1. AuAgCuIn3(110) surface (space group C2/m, #12), 4.7 Å film: HSE (remark: doubtful: it includes the strain energy of another functional's geometry) surface energy 0.55 J/m²
2. MgScRhPt (space group F-43m, #216): r2SCAN+SOC (remark: doubtful: it includes the strain energy of another functional's geometry) formation energy -1.00 eV per atom
3. Zr3In (space group I4/mmm), neutral In-on-Zr antisite (site 1 of 2), 36-atom cell, Zr-rich: r²SCAN formation energy 1.04 eV
4. In5Ga3Te2Se4S2 (space group Pm): rev-vdW-DF2 formation energy -0.46 eV per atom
5. Ru5CoAl6 (space group P4/mmm, #123), neutral point defect Vac_Ru (site 1 of 3), 24-atom cell, from the pure elements: r2SCAN+SOC formation energy 1.47 eV
6. Al (space group I4/mmm, #139), point defect Mg_Al, 1 in 36: GGA-PBEsol substitution energy 0.10 eV
7. MgAu2Ga (space group P63/mmc), Al substituting for Ga, 1 in 8: PET-MAD-S 1.6 (machine-learned potential) substitution energy -0.37 eV
8. TiGeO4 (space group Cmmm), Al substituting for Ge, 1 in 4: MACE-MPA-0 (machine-learned potential) substitution energy -2.25 eV
9. Ba2Ti13O22 (space group Cmce, #64), point defect C_O (site 5 of 7), 1 in 44: BEEF-vdW substitution energy 4.69 eV
10. MgMnBi2S4Br2 (space group C2/m), (100) surface, 12.5 Å film: HISS (remark: not the ground state) calculated band gap 1.80 eV
11. ZrCoZnIn (space group F-43m, #216), neutral point defect C_i, 32-atom cell, from the pure elements: HSE (remark: doubtful: it includes the strain energy of another functional's geometry) formation energy -2.93 eV
12. SnGeTe2 (space group R3m, #160), isolated sheet, 1 layer: HSE06+BSE binding energy of the lowest direct exciton 0.363 eV, energy of the lowest bright exciton 1.081 eV
13. FeIn2Se4 (space group I-42m, #121): r²SCAN volume 27.9 Å³ per atom
14. HfSnS2Se2 (space group P3m1, #156), point defect Ta_Sn (next to 6 Se), 1 in 8: rev-vdW-DF2 (remark: doubtful: the moment doesn't fit the electron count, so bands are partly filled on this k-mesh) net spin moment of the cell 0.559 μB, largest spin moment on one atom 0.187 μB
15. MnNi3TeSe3 (space group R3m): HSE density of states within about 0.4 eV of the Fermi level 0.435 states/eV per atom
16. Mg2MnGaN4 (space group Pmn21, #31): r²SCAN hole mass (harmonic mean over directions) 1.345 m_e, largest spin moment on one atom 1.708 μB